crystal; system; functional; remark; average Lu nearest-neighbor distance [angstrom]; d_min(Lu–NN) [angstrom]; longest bond length around Lu [angstrom]; Lu displacement from the substitutional site [angstrom]; mean NN distance dNN of the replaced atom (undoped host) [angstrom]; average linear lattice strain if the cell were allowed to relax [%]
β-Ga2O3 (space group C2/m) doped with 1.6×10²¹ cm⁻³ Lu (4.17% substitution on the Ga sublattice); periodic neutral doping, 6 O neighbour shell, cell fixed at the r2SCAN lattice of the undoped host, local symmetry m; DFT (r2SCAN); not checked against measurements; 2.151; 2.078; 2.227; 0.11; 1.998; 0.532